Simulation summary

DFT (r2SCAN) gives Li₅AlF₈ in P6₃mc a formation energy of -3.4 eV atom⁻¹.